DFT results

Mg-Zn-Sn compound Mg<sub>2</sub>Zn<sub>3</sub>Sn<sub>2</sub> in R3m, No. 160 by Meep, on r2SCAN+rVV10 => 248 nm extinction ratio as a wire-grid polarizer 16.2 dB, wire-grid transmission for the passed polarisation at 248 nm 55 %
SrHfGeO5 in C2/c by r2SCAN meta-GGA => magnetic moment per atom 0.00 μB/atom